Computed values

We ran ωB97M-V//ωB97X-D3(BJ) on the gas-phase unimolecular decomposition of the Si(SiH3)Cl2 cation to the SiCl2 cation and neutral SiH3 (remark: not checked against measurements) and found that its dissociation energy at 0 K is 3.88 eV.